Simulation summary

- Al₃Ni intermetallic (space group Pnma), Al-rich by 0.2 at.%: r2SCAN + transition-state theory with r2SCAN vibrations (remark: this method missed its lab check on diffusion in compounds; leaves out a mechanism that could be faster; a lower path may exist) diffusion activation energy Q of Ni along [100] for net transport, not tracer diffusion, at 300 °C 2.70 eV, lg D of Ni parallel to a at 100 °C, mass-transport diffusivity rather than tracer diffusivity, D in cm² s⁻¹ -38.5, lg D of Ni parallel to a at 300 °C, mass-transport diffusivity rather than tracer diffusivity, D in cm² s⁻¹ -25.7, lg D of Ni parallel to a at 400 °C, mass-transport diffusivity rather than tracer diffusivity, D in cm² s⁻¹ -22.2, Arrhenius prefactor of the a-axis net-transport (non-tracer) diffusivity of Ni 0.01 cm²/s, activation volume ΔV* of the net-transport diffusion coefficient of Ni along a (not the tracer coefficient) 0.51 atomic volumes